Calculations on GaAlAs2 (gallium aluminum arsenide) (P3m1, trigonal) (+1.2% biaxial strain in the (0001) plane) with PBEsol yield a computed smallest direct gap of 0.875 eV.